Calculated properties

Within r²SCAN+rVV10, tetragonal Bi2Sr4N [I4/mmm] is found to have a shear modulus μ of 20.9 GPa, a tensile modulus of 53.5 GPa, a Poisson's ratio σ of 0.28, a density ρ of 5.82 g/cm3, a bulk modulus B of 40.5 GPa and a universal anisotropic index of 0.50.
Within r2SCAN, CuInGeS4 [I-4] is found to have a shear modulus μ of 22.5 GPa, a tensile modulus of 57.7 GPa, a Poisson's ratio σ of 0.28, a density ρ of 4.02 g/cm3, a bulk modulus B of 43.4 GPa and a universal anisotropic index of 1.2. When CuInGeS4 (tetragonal) is measured, the density is 4.09 g/cm³ (calculated from lattice parameters, X-ray).
Within r²SCAN+U, cubic Sc2Fe2O7 [Fd-3m] is found to have a shear modulus μ of 71.5 GPa, a tensile modulus of 192 GPa, a Poisson's ratio σ of 0.34, a density ρ of 4.58 g/cm3, a bulk modulus B of 205 GPa and a universal anisotropic index of 0.91.
Within r2SCAN, orthorhombic CdCu2GeSe2S2 [Fmm2] is found to have a shear modulus μ of 26.9 GPa, a tensile modulus of 71.6 GPa, a Poisson's ratio σ of 0.33, a density ρ of 5.19 g/cm3, a bulk modulus B of 69.8 GPa and a universal anisotropic index of 0.90.